{"compound": "ordered Ga2Se0.5S0.5Te2", "space_group": "Cm, monoclinic", "method": "r²SCAN", "volume [Å³/atom]": 29.7}
{"compound": "enargite-type copper thiophosphate", "system": "hafnium replacing copper (Hf(Cu)) (site 1 of 2), substitution level 1/12", "method": "mTASK", "net spin moment of the cell [μB]": 1, "largest spin moment on one atom [μB]": 0.304}
{"compound": "LiIrPb2O6", "space_group": "R3, rhombohedral", "system": "bismuth replacing lead (Bi(Pb)) (site 2 of 2), substitution level 1/8", "method": "AM05", "density of states within about 0.4 eV of the Fermi level [states/eV per atom]": 0.381}
{"compound": "Co2AgZn9", "space_group": "P4/mmm, tetragonal", "system": "neutral silver-on-cobalt antisite defect (Ag(Co)), 48-atom simulation cell, with respect to the elemental phases", "method": "r²SCAN", "formation energy [eV]": 0.12}